Within r²SCAN, with independent particles, Mn8H5 in P-4m2 is found to have a film's extinction coefficient k at 365 nm of 2.30 and a film's refractive index n at 365 nm of 2.02.
Sc10Ga3Sb3 in P-62m was studied in r²SCAN, with independent particles, where its film's extinction coefficient k at 365 nm equals 1.83 and its film's refractive index n at 365 nm equals 2.46.
3R-cuprous ferrite was studied in r²SCAN+U with the gap of HSE06, with independent particles, where its film's extinction coefficient k at 365 nm equals 0.78 and its film's refractive index n at 365 nm equals 2.79.
Within r²SCAN, with independent particles, Ho<sub>3</sub>As<sub>2</sub>S in Immm, orthorhombic is found to have a film's extinction coefficient k at 365 nm of 1.42 and a film's refractive index n at 365 nm of 2.91.
Within r²SCAN+rVV10 with the gap of HSE06, with independent particles, BeCu<sub>2</sub>GeTe<sub>4</sub> in I-4, tetragonal is found to have a film's extinction coefficient k at 365 nm of 1.39 and a film's refractive index n at 365 nm of 3.35.
D019 InNi<sub>3</sub> was studied in r²SCAN, with independent particles, where its film's extinction coefficient k at 365 nm equals 2.05 and its film's refractive index n at 365 nm equals 1.75.
Heusler MnNi<sub>2</sub>Ge was studied in r²SCAN, with independent particles, where its film's extinction coefficient k at 365 nm equals 2.22 and its film's refractive index n at 365 nm equals 3.16.
Hf<sub>3</sub>LiSi<sub>3</sub> in C2/m, monoclinic was studied in r²SCAN, with independent particles, where its film's extinction coefficient k at 365 nm equals 2.42 and its film's refractive index n at 365 nm equals 2.95.